DFT results

α-cristobalite SiO$_{2}$(101) with 4.9 Q3 silanols per nm², etch step (*O)3SiF + HF(g) + HF(g) → (*O)2SiF2 + *OH + HF(g) (HF breaking the Si-O back bond, with a second HF as the proton's relay), cell area 1.63 nm² by r2SCAN+rVV10 (remark: not checked against measurements) → E$_{coads}$ of both molecules before reaction (negative if bound) -1.31 eV, ΔE (separated reactants → separated products) 0.05 eV, reaction energy from the separated reactants to the separated products, at the best site found -0.47 eV, ΔE$_{rxn}$ (separated reactants → adsorbed products, before desorption) -0.37 eV